{"compound": "surface-bound SiCl2 on silicon-terminated tetragonal WSi2(112)", "method": "detailed balance with unit sticking on r2SCAN+rVV10//rev-vdW-DF2", "remark": "the same calculation in rev-vdW-DF2 missed its lab check on binding energies", "log10 of the desorption rate constant in s⁻¹ (200 °C)": -9.7, "log10 of the desorption rate constant in s⁻¹ (300 °C)": -5.1, "log10 of the desorption rate constant in s⁻¹ (400 °C)": -1.8}